Simulation summary

According to PET-OMat-S (machine-learned potential), tetragonal Sc5In2N7 (I4/mmm) has a Voigt–Reuss–Hill shear modulus of 123.7 GPa, an aggregate Young's modulus Y (VRH) of 302.4 GPa, an elastic stiffness c11 of 376.3 GPa, an elastic stiffness c12 of 67.14 GPa, an elastic stiffness c13 of 112.9 GPa and an elastic stiffness c33 of 298.3 GPa. At the SevenNet-l3i5 (machine-learned potential) level, InSc3O6 (Cm) shows a Voigt–Reuss–Hill shear modulus of 46.80 GPa, an aggregate Young's modulus Y (VRH) of 126.6 GPa, a Poisson's ratio ν_H in the Hill approximation of 0.352, a polycrystalline longitudinal sound velocity of 6.747 km/s, a S-wave velocity of the polycrystalline material of 3.222 km/s and a Debye temperature Θ_D from the average sound velocity of 462.0 K. According to PET-OMAD-S (machine-learned potential), cubic Sn7Si (P-43m) has a Voigt–Reuss–Hill shear modulus of 17.56 GPa, an aggregate Young's modulus Y (VRH) of 46.42 GPa, an elastic stiffness c11 of 60.18 GPa, an elastic stiffness c12 of 35.20 GPa and an elastic stiffness c44 of 22.06 GPa. According to PET-OMAD-S (machine-learned potential), tetragonal Sn4ZnSe5 (I4/mmm) has a Voigt–Reuss–Hill shear modulus of 19.20 GPa, an aggregate Young's modulus Y (VRH) of 50.71 GPa, an elastic stiffness c11 of 76.17 GPa, an elastic stiffness c12 of 50.00 GPa, an elastic stiffness c13 of 14.32 GPa and an elastic stiffness c33 of 114.0 GPa.